crystal; system; functional; remark; core-level C 1s binding-energy shift (relative to C bonded to 2 H, N and C in gaseous Hf(NEt2)4, a mean over 8 such atoms) [eV]
α-cristobalite SiO2(101) with 4.9 single silanols per nm²; "C atom (in C8H21HfN2; bonded to 2 H, N and C; C-N 1.45 Å, C-C 1.53 Å) of the adsorbed product of the step O-Hf(NEt2)3* → O-HfH(NEt2)2* + EtN=CHMe (earlier: Hf(NEt2)4 binds at O-H and loses NEt2 as HNEt2), coverage 0.61 per nm²"; PBEsol ΔSCF on r2SCAN+rVV10 geometries; "not checked against measurements; the product may have lower forms"; 0.53